Calculated properties

acetylacetone (enol) adsorbed on hydroxylated monoclinic HfO2(-111), with 2.3 terminal OH, 2.3 bridging OH and 2.3 H2O per nm², coverage 0.76 per nm², intact by r2SCAN+rVV10 (remark: at best metastable, as a reacted form is lower in r2SCAN+rVV10) => E_def,surf 0.28 eV, E_def(adsorbate) 0.17 eV, interaction energy of adsorbate and substrate frozen in their adsorbed geometries -1.70 eV, nonlocal vdW term of the adsorption energy -0.43 eV
Cu interstitial in a-HfSiO4, mean over cells' lowest sites by DD-PBE0 on r2SCAN geometries (remark: not checked against measurements; a learned potential made the glass) => double donor level (2+/+) above Ev 3.03 eV